Calculated properties

Ga1 N1, substitutional Fe impurity at the Ga site, charge -1, spin 2, about Cs symmetry, nucleus: Ga with 4 N at 1.92 to 1.96 Å, 3.15 Å from the atom with the most spin
functional: HSE
quadrupole coupling eQVzz/h of ⁶⁹Ga: -10.1 MHz
field-gradient asymmetry η: 0.07
net spin on the atom (in its Voronoi cell): 0.006 electrons
net s spin on the atom (in its PAW sphere): 0.002 electrons
net p spin on the atom (in its PAW sphere): 0.003 electrons
net d spin on the atom (in its PAW sphere): 0.002 electrons